Calculated properties

calcium copper germanide CaCuGe (P63/mmc) | DFT (r2SCAN) | width of hyperbolic range 0.00 eV | mean interband ε2 from 800 to 2500 nm 13
Dy-Zn compound Dy6Zn23 (Fm-3m) | DFT (r2SCAN) | mean Bader charge (Dy) 1.35 e | mean Bader charge (Zn) -0.34 e
Pd3Au13 (Amm2) | DFT (r2SCAN) | states at the Fermi level per eV per atom of its element (Pd 4d) 0.32 | states at the Fermi level per eV per atom of its element (Au 5d) 0.099
Sr-Zr-Bi compound SrZrBi2 (R-3m) | r2SCAN+rVV10 | shear modulus 29.3 GPa | Young's modulus 74.1 GPa | Poisson ratio 0.26 | density 7.82 g/cm³ | hydrostatic bulk modulus 52.2 GPa | universal anisotropy index 2.0